Calculated properties

Ni5O8 [P-1, no. 2] | r2SCAN+U | bulk elastic modulus: 183 GPa
Ta2V3Ge [P63/mmc, no. 194] | DFT-r2SCAN | ρ: 10.90 g/cm^3 | ΔE vs. competing phases: 18 meV atom⁻¹ | cohesive energy of the solid: 5.92 eV atom⁻¹ | DOS at E_F: 1.14 per eV per atom
FeAl2Si2 [C2/m, no. 12] | DFT-r2SCAN | shear modulus: 63 GPa
Ta9MnFe10Sb10 [Pmm2, no. 25] | DFT-r2SCAN | formation enthalpy: -0.13 eV atom⁻¹
TaSi2P4 [P63/mmc, no. 194] | r2SCAN+D4 | volume: 19.2 Å³/atom
NiCuAl3 [P3m1, no. 156] | DFT-r2SCAN | calculated electronic band gap: 0.00 eV
Sr7Bi2F10 [I4/mmm, no. 139] | DFT-r2SCAN | volume: 20.2 Å³/atom
FeCo2Ni3 [Cmmm, no. 65] | DFT-r2SCAN | net magnetization: 1.46 μB per atom
Cs4KNiO4 [Pbca] | r2SCAN+U | shear modulus: 11 GPa | Young's modulus: 28 GPa
Nb15Si4N21 [P3m1, no. 156] | DFT-r2SCAN | ρ: 6.92 g/cm^3 | ΔE vs. competing phases: 53 meV atom⁻¹ | cohesive energy of the solid: 6.66 eV atom⁻¹ | DOS at E_F: 0.17 per eV per atom
Ta10Ga5GeC2 [P1, no. 1] | DFT-r2SCAN | ρ: 13.46 g/cm^3 | ΔE vs. competing phases: 213 meV atom⁻¹ | cohesive energy of the solid: 6.53 eV atom⁻¹ | DOS at E_F: 0.44 per eV per atom
Be3CoSe4 [P-43m] | DFT-r2SCAN | bulk elastic modulus: 75 GPa